First-principles data

Formula, System, Method, Remark, Result
an N vacancy near the interface of Si3N4 on GaN(1-100), "3.5 Å into the amorphous Si3N4 from interface 2, at a site bonded to 3 Si", HSE, one site in one model; one charge is only metastable; this method missed its lab check, "trap energy ET − EV for the +1/0 transition, with respect to the GaN valence band 3.57 eV; trap level (+1/0) below EC of GaN -0.36 eV; defect level (+1/0) above EV of a-Si3N4 2.62 eV; CTL (+1/0) depth below the a-Si3N4 CBM 1.82 eV"
N vacancy near the interface of a SiO2 layer on the polar faces of GaN, "3.2-Å depth in GaN relative to interface 2, (000-1) (N-polar) GaN face adjoining SiO2, bonded to 4 Ga atoms", HSE, one site in one model; a metastable level; not converged with the cell's size; this method missed its lab check, "trap energy ET − EV for the +3/+2 transition, with respect to the GaN valence band 0.94 eV; trap level (+3/+2) below EC of GaN 2.27 eV; defect level (+3/+2) above EV of a-SiO2 2.00 eV; CTL (+3/+2) depth below the a-SiO2 CBM 5.47 eV; trap energy ET − EV for the +2/+1 transition, with respect to the GaN valence band 0.80 eV; trap level (+2/+1) below EC of GaN 2.42 eV"
"•N≡Ga3 dangling bond with an added F, near the interface of Al2SiO5 on GaN(0001)", "1.2 Å deep in GaN, interface 2, N-face (000-1) GaN/Al2SiO5", HSE, one site in one model; one charge is only metastable; a lower structure may be missing; the carrier is trapped on other atoms nearby; this method missed its lab check, "trap energy ET − EV for the +2/+1 transition, with respect to the GaN valence band -0.01 eV"